CN adsorbed on hydroxylated α-cristobalite SiO₂(101) with 4.9 single Si–OH groups per nm² (molecularly adsorbed at 0.61 per nm²) was studied in r²SCAN+rVV10 (remark: at best metastable, as a reacted form is lower in r2SCAN+rVV10), where its closest bonding distance of adsorbate C to surface O equals 2.13 Å, its shortest donor-H-to-acceptor distance in O-H···N hydrogen bonds from the surface equals 1.77 Å and its largest C-N bond length change, adsorbed minus free molecule equals -0.003 Å.
Within DFT (r2SCAN), Si at the Σ11 (113)[1-10] symmetric tilt grain boundary in bcc Mo (one solute atom per 0.99 nm²) (remark: this method missed its lab check) is found to have an energy change on moving the solute from a substitutional site in bulk Mo to the most stable segregation site of -1.39 eV.
the reaction Rh(acac)3* → Rh(CH3C(O)CHC(CH2)O)(acac)2* + H* on Rh(111) precovered with 15.9 Si per nm² (1.57 nm² cell, acac: acetylacetonate) was studied in r²SCAN+rVV10//rev-vdW-DF2 (remark: this method puts whole depositions too far uphill; the slab's lower magnetic state isn't used), where its reaction energy E_rxn, non-interacting separate adsorbates equals -2.60 eV.
Within binary-encounter-Bethe (BEB) theory on Hartree-Fock orbitals with an ωB97M-V threshold, gaseous Ga(NEt2) (name: (diethylamido)gallium) (remark: not checked against measurements) is found to have a peak electron-impact total ionization cross section (TICS) of 16.4 Å² and an energy of the electron-impact ionisation cross-section maximum of 73 eV.
Al_Zr in monoclinic zirconium oxide [P2₁/c] (total magnetic moment 1 μB for q = 0 and 0 μB for q = -1) was studied in DD-r²SCAN (remark: the same atoms are lower as another defect; the host also self-traps holes; such values missed their lab check), where its Franck-Condon photoionization energy for hole release from charge 0 equals 2.88 eV.
the gas-phase reaction HfF(NMe2)3 → HfF(NMe2)2 + NMe2 was studied in a collision-limit estimate on CCSD(T)//PBE0-D3(BJ) (remark: not checked against measurements), where its upper-limit estimate of log10(k∞ / s⁻¹) at T = 200 °C equals -23.8, its upper-limit estimate of log10(k∞ / s⁻¹) at T = 300 °C equals -16.2 and its upper-limit estimate of log10(k∞ / s⁻¹) at T = 400 °C equals -10.8.
Ag₃Sb [Pmmn] (r2SCAN cell and atomic positions, with b > c > a) was studied in HSE06 + Boltzmann transport with a constant mean free path (remark: the same calculation in r2SCAN missed its lab check), where its apparent carrier conc. n_Hall at 295 K (from magnitude of avg. RH) equals 1.18 ×10²² cm⁻³ and its Hall mobility at 295 K normalized to a 1 nm mean free path equals 1.52 cm² V⁻¹ s⁻¹.
Within hybrid DFT (HSE06), V_Al–V_N in aluminium nitride (AlN) (charge -1, spin 1/2, about Cs symmetry, nucleus: N with 4 Al at 1.85 to 1.91 Å, 1.85 Å from the atom with the most spin, mean of 2 alike, the higher in isotropic coupling's size of 2 such) is found to have a PAW-sphere p spin population of the atom of 0.021 electrons.
Within PBE0-D3(BJ)/SMD//B3LYP-D4 with no outer waters, the exchange reaction H₂O₂ + [Ta(O₂)₂(OH)₂(H₂O)]⁻ ⇌ H₂O + [Ta(O₂)₃(H₂O)₂]⁻ in aq. solution (ligand, in any protonation state: peroxide) (remark: not checked against measurements, and ωB97M-V/SMD's mean absolute error on binding constants is 8.1 log units) is found to have a log Keq at 25 °C of -1.7.
Within LAK on r²SCAN geometries, a Zn atom (bonded to 4 O; 3.56 Å from the defect) at an O vacancy (charge +2; the missing O was bonded to 1 In and 3 Zn; nearest metals Zn at 1.9 Å, In at 2.6 Å, Zn at 2.7 Å, Zn at 2.7 Å and Zn at 3.1 Å) in non-crystalline In-Zn oxide of metal composition In:Zn = 1:3 (remark: such values missed their lab check; a learned potential made the glass) is found to have a nuclear quadrupole coupling constant C_Q of ⁶⁷Zn of 14.1 MHz.
Within r²SCAN + spin-orbit coupling + Boltzmann transport with a constant relaxation time, 4H-elemental silver [P6₃/mmc] (r2SCAN-relaxed structure) (remark: the same calculation in r2SCAN missed its lab check on Hall coefficients for a constant mean free path) is found to have a low-field Hall coefficient R0 for H ∥ a at T = 295 K of -1.08 ×10⁻¹⁰ m³/C, a low-field ordinary Hall coefficient RH at 295 K for B ∥ c of -0.793 ×10⁻¹⁰ m³/C and a direction-averaged initial slope dρ_H/dB of the ordinary Hall resistivity at 295 K (negative if electron-like) of -0.983 ×10⁻¹⁰ m³/C.
Within a collision-limit estimate on r²SCAN-D4//PBE0-D3(BJ), the gas-phase reaction PMe2(vinyl) → PMe2 + vinyl (remark: not checked against measurements) is found to have an upper-limit estimate of log10(k∞ / s⁻¹) at T = 200 °C of -16.1, an upper-limit estimate of log10(k∞ / s⁻¹) at T = 300 °C of -10.0 and an upper-limit estimate of log10(k∞ / s⁻¹) at T = 400 °C of -5.7.
Within CCSD(T)//ωB97X-D3(BJ), the gas-phase ion-pair formation e⁻ + MnMe2 → MnMe⁺ + CH3⁻ + e⁻ (remark: not checked against measurements) is found to have an Eth (thermochemical, 0 K) of 9.36 eV.
the Σ37 (610)[001] symmetric tilt grain boundary in CsCl-type NiAl was studied in r²SCAN + Landauer transport (remark: this method missed its lab check on pure metals' clean boundaries), where its areal resistance equals 0.475 fΩ m², its ⟨R⟩, average electron reflection probability equals 31.9 % and its Landauer conductance per unit cross-sectional area equals 0.6719 ×10¹⁵ S/m².
a single Mo adatom at a close-packed step of fcc Co(100) was studied in RPBE (remark: the same calculation in r2SCAN+rVV10 missed its lab check on metal adatoms; one such structure, met by chance), where its adsorption energy vs. the gas-phase atom in the incorporated or restructured geometry equals -4.310 eV.
Within a collision-limit estimate on r²SCAN-D4//PBE0-D3(BJ), the gas-phase reaction Hf(NMe2)3(iPr-amd) → Hf(NMe2)3 + iPr-amd (iPr-amd: N,N'-diisopropylacetamidinato) (remark: not checked against measurements) is found to have an upper-limit estimate of log10(k∞ / s⁻¹) at T = 200 °C of -27.8, an upper-limit estimate of log10(k∞ / s⁻¹) at T = 300 °C of -19.3 and an upper-limit estimate of log10(k∞ / s⁻¹) at T = 400 °C of -13.2.